* InGaZnO$_4$ in a low-density amorphous state at 5.53 g/cm³, In atom (with a share of the trapped electrons; neighbours O at 2.13, 2.19, 2.20 and 2.31 Å; nearest metal Zn at 2.52 Å; 3.7 Å from the defect) at an O vacancy holding one H (charge -1; as H on metal; the missing O was bonded to 1 In, 2 Ga and 1 Zn; nearest metals Ga at 1.8 Å, In at 2.5 Å, Ga at 2.5 Å, Zn at 2.7 Å and Zn at 2.9 Å): LAK ΔSCF on r2SCAN geometries (remark: not checked against measurements; a learned potential made the glass; it may ionize in a larger cell; metals trap two of the electrons, and in HSE06 such forms are almost never as stable as charge +1; includes a lasting rearrangement of the glass; without the cell's charged background, about 0.2 eV higher per unit of positive charge) core-electron binding energy shift ΔCEBE of In 3d from the In mean in the defect-free film -1.24 eV